Computed values

According to DFT-HSE06, an O vacancy near the interface of orthorhombic Hf0.5Zr0.5O2(100) on amorphous Al2O3 (3.3 Å into the orthorhombic Hf0.5Zr0.5O2 from interface 1, at a site bonded to 1 Hf + 2 Zr) (remark: one site in one model; a metastable level; this method missed its lab check) has a transition level above valence band of orthorhombic Hf0.5Zr0.5O2 (0/-1) of 5.22 eV, a transition level below conduction band of orthorhombic Hf0.5Zr0.5O2 (0/-1) of 0.34 eV, a transition level above valence band of amorphous Al2O3 (0/-1) of 4.96 eV, a transition level below conduction band of amorphous Al2O3 (0/-1) of 0.48 eV, a transition level above valence band of orthorhombic Hf0.5Zr0.5O2 (-1/-2) of 5.14 eV and a transition level below conduction band of orthorhombic Hf0.5Zr0.5O2 (-1/-2) of 0.43 eV.